We ran GGA-PBE on the (100) surface of CoPdGe2 in Pmn21 (6.8 Å film) and found that its calculated electronic band gap is 0.0 eV.
When GaIn3Te2SeS in Cm, No. 8 is calculated with r²SCAN+D4, the hole conductivity effective mass (directional harmonic mean) is 0.237 m_e.
We ran GGA-PBE on neutral antisite arsenic on the phosphorus sublattice in Al3PAsSb in P3m1, No. 156 (24-atom cell, from the pure elements) (remark: doubtful: it includes the strain energy of another functional's geometry) and found that its formation enthalpy is 0.2 eV.
We ran GGA-PBEsol on a (100) slab of NiTh (about 14 Å thick, with Zr for the outermost Th) and found that its calculated electronic band gap is 0.0 eV.